{"formula": "bilayer CuSe2Cl", "xc": "r2SCAN+rVV10", "remark": "this method failed a lab check: normal stiffness", "normal stiffness [GPa/nm]": 55.4}
{"formula": "Sc₂Fe₃Si", "sg": "P6₃/mmc", "case": "(101̄2) face", "xc": "DFT (r2SCAN)", "surface energy [J/m²]": 2.01}
{"formula": "AlCo/amorphous Al₂O₃ gate stack", "xc": "DFT (r2SCAN)", "remark": "a learned potential made the glass", "work function of the parted electrode [eV]": 4.15, "unrelaxed work of separation [J/m²]": 1.94}
{"formula": "Pm-3m ScPt3(100) on P4/nmm BiOBr(001)", "xc": "r2SCAN+rVV10", "shortest distance across [Å]": 2.77, "interface dipole [eV]": 0.108}
{"formula": "F-43m ZnS(110) on Cmcm BaZnOS(110), fit 2", "xc": "r2SCAN+rVV10 with HSE06 band edges", "valence offset (film less substrate) [eV]": -0.281, "conduction offset (film less substrate) [eV]": -0.255}
{"formula": "Co₂MnGe(111) on a CaIn₂P₂(0001) substrate", "xc": "r2SCAN+rVV10 with HSE06 band edges", "remark": "this method failed a lab check: a barrier's change between two metals on one substrate", "electron barrier [eV]": 1.17, "hole barrier [eV]": -0.0273}
{"formula": "Cu(110) contact to monolayer arsenene", "xc": "r2SCAN+rVV10 with HSE06 band edges", "remark": "this method failed a lab check: a barrier's change between two contacts, against spectra", "electron barrier [eV]": 0.591, "hole barrier [eV]": 1.51}
{"formula": "Fd-3m ZnFe2O4(100) on Fm-3m SrS(100)", "xc": "r2SCAN+rVV10", "work of separation [J/m²]": 1.25, "shortest distance across [Å]": 2.35, "interface dipole [eV]": 1.75}
{"formula": "Ni(111) in contact with ZnGa₂O₄(001)", "xc": "r2SCAN+rVV10", "spacing [Å]": 1.68}
{"formula": "TiO₂(110) (P4₂/mnm) covered by SrBi₂O₄(100)", "xc": "r2SCAN+rVV10 with HSE06 band edges", "valence offset (film less substrate) [eV]": 0.516, "conduction offset (film less substrate) [eV]": 0.675}
{"formula": "P42/mnm SnO2(110) on P21/m TiS3(001), fit 2", "xc": "r2SCAN+rVV10 with HSE06 band edges", "valence offset (film less substrate) [eV]": -2.59, "conduction offset (film less substrate) [eV]": -0.827}
{"formula": "GaSiO₃", "sg": "P3̄1m", "xc": "DFT (r2SCAN)", "shear modulus [GPa]": 80, "Young's modulus [GPa]": 205}
{"formula": "BaZrN₂(001) deposited on SrTiO₃(100)", "xc": "r2SCAN+rVV10", "work of separation [J/m²]": 1.36, "shortest distance across [Å]": 1.92, "interface dipole [eV]": -2.67}
{"formula": "Ia-3 Lu2O3(110) on Fm-3m BaTe(100)", "xc": "r2SCAN+rVV10", "work of separation [J/m²]": 0.936, "shortest distance across [Å]": 2.74, "interface dipole [eV]": -0.976}
{"formula": "F-43m Li2AgSb(110) on P21/c La2SiO5(010)", "xc": "r2SCAN+rVV10", "work of separation [J/m²]": 1.15, "shortest distance across [Å]": 1.90, "interface dipole [eV]": 0.960}
{"formula": "ScAl₃(100) deposited on LaNbO₄(010)", "xc": "r2SCAN+rVV10", "shortest distance across [Å]": 2.05, "interface dipole [eV]": 0.587}